Simulation summary

formula, space group, system, method, result
PbCd2Hg2Se5, P1, "neutral Cd vacancy (site 1 of 2), 30-atom cell", DFT (LDA), computed largest energy gap near the Fermi level 0.741 eV; computed gap between the highest occupied and lowest unoccupied levels 0.035 eV
Ga2MnWO8, "Cmmm, no. 65", "(100)-oriented surface, film thickness 9.5 Å", r2SCAN+rVV10, WF 7.08 eV
Rh8Pt, I4/mmm, -, DFT-PBEsol, incompressibility 296 GPa
Y5PdAl4, "P4/mmm, no. 123", -, DFT-PBEsol, DOS near EF (about ±0.2 eV) 0.355 states/eV per atom; G_VRH 36.55 GPa; Young's modulus E in the Hill approximation 93.85 GPa; elastic stiffness constant C11 102.5 GPa; elastic stiffness constant C12 57.32 GPa; elastic stiffness constant C13 60.58 GPa